* alpha-quartz SiO<sub>2</sub>, Si-site Sn adjacent to O-site F (SnSi–FO), charge +1, atom: F with 1 Si at 1.61 Å, part of the defect: HSE06 ΔSCF on r2SCAN geometries (remark: such values missed their lab check, which had only other elements) F 1s BE shift referenced to the fluorine-on-oxygen defect with charge +1 -2.71 eV
* the reaction O2* → 2 O* on Rh(211): harmonic transition-state theory on optB88-vdW//rev-vdW-DF2 (remark: the same calculation in rev-vdW-DF2 missed its lab check on barriers; it probably has a faster way to split) 200 °C forward rate constant, log10(k/s⁻¹) 11.1, 300 °C forward rate constant, log10(k/s⁻¹) 11.4, 400 °C forward rate constant, log10(k/s⁻¹) 11.7, log10 of the site-normalized backward rate constant in s⁻¹ at unit coverages, 300 °C -10.1, base-10 logarithm of the reactive sticking coefficient at 300 °C 0.0
* an adatom of Pd on free-standing monolayer 2H-MoS2: r2SCAN+rVV10 with spin–orbit coupling (remark: such values missed their lab check) ε(1+/0) − E<sub>v</sub> -0.21 eV, E<sub>c</sub> − ε(1+/0) 1.94 eV, ε(+1/0) − E<sub>vac</sub> -6.34 eV
* reaction SiClF<sub>3</sub>(a) → SiF<sub>3</sub>(a) + Cl(a) on PtSi(011), Si termination, b < a < c axis convention: rev-vdW-DF2 (remark: not checked against measurements) reaction energy with each species adsorbed separately -1.30 eV
* reaction C<sub>2</sub>H<sub>5</sub>Br(g) → CH<sub>3</sub>CHBr(g) + H(g), parent molecule: bromoethane: B2GP-PLYP-D3(BJ)//ωB97X-D3(BJ) (remark: not checked against measurements) bond dissociation energy (BDE) at 0 K 4.08 eV
* formation of the SiH<sub>2</sub>(NiPr<sub>2</sub>)⁺/H⁻ ion pair in electron collisions with free SiH<sub>3</sub>(NiPr<sub>2</sub>) molecules: r2SCAN-D4//ωB97X-D3(BJ) (remark: not checked against measurements) thermochemical threshold at 0 K 9.00 eV
* clean α-Al<sub>2</sub>O<sub>3</sub>(0001) slab, O atom (bonded to H and C, and to Al of the surface) of intact adsorbed iPrOH, coverage 0.73 per nm²: r2SCAN+rVV10 oxygen–hydrogen bond length 0.97 Å, oxygen–carbon bond length 1.48 Å, O–Al bond length to the surface 1.89 Å, height above the topmost non-hydrogen atom of the adsorbate-free surface 2.2 Å
* gas-phase ion-pair formation e⁻ + Rh(allyl)(CO)2 → Rh(CO)2⁻ + allyl⁺ + e⁻: PBE0-D3(BJ)//ωB97X-D3(BJ) (remark: not checked against measurements) thermochemical threshold at 0 K 9.34 eV
* the gas-phase oxidative addition Mo(CH2CHCH2)Cp(CO) + SiH2Cl2 → MoH(CH2CHCH2)(SiHCl2)Cp(CO): transition-state theory with Eckart tunneling on r2SCAN-D4//ωB97X-D3(BJ) (remark: the same calculation in ωB97M-V missed its lab check on rates; may be far slower at low pressure) log10 k at 100 °C (high-pressure limit, k in cm³ molecule⁻¹ s⁻¹) -16.3, log10 k at 200 °C (high-pressure limit, k in cm³ molecule⁻¹ s⁻¹) -16.2, log10 k at 300 °C (high-pressure limit, k in cm³ molecule⁻¹ s⁻¹) -16.1, log10 k at 400 °C (high-pressure limit, k in cm³ molecule⁻¹ s⁻¹) -16.0
* S/Cu(111) with 18.2 S atoms nm⁻² adsorbed on the originally clean surface, reaction S(g) → S(surface), 0.66 nm² cell: r2SCAN+rVV10 (remark: this method missed its lab check; a rebuilt layer, which a real surface needn't reach) integral reaction energy at this coverage, averaged from zero coverage -3.93 eV
* gas-phase dissociative ionization e⁻ + AlMe(SMe) → AlMe + SMe⁺ + 2 e⁻: CCSD(T)//ωB97X-D3(BJ) (remark: not checked against measurements) thermochemical threshold at 0 K 11.50 eV
* ReBe<sub>2</sub> (P6<sub>3</sub>/mmc), r2SCAN structure: DFT-r2SCAN a-axis ρ₀λ figure of merit in the constant-mean-free-path approximation 11.1 ×10⁻¹⁶ Ω m², product of bulk resistivity and electron mean free path for current along c, with constant mean free path 7.46 ×10⁻¹⁶ Ω m², ρ·λ (constant-MFP model, with ρ taken as 3/Tr σ) 9.54 ×10⁻¹⁶ Ω m²